DFT results

Hf3GeO8 [Immm] by PBEsol → theoretical smallest direct gap 2.236 eV
WNbS2Se2 [P3m1], +2.4% biaxial strain in the (0001) plane by LDA → density of states within about 0.2 eV of the Fermi level 0.482 states/eV per atom